Simulation summary

## Al4P3Sb (#38)
r2SCAN results
calculated bandgap energy: 0.66 eV

## hcp Rh (P63/mmc)
SCAN results
DOS within ~0.2 eV of EF: 1.521 states/eV per atom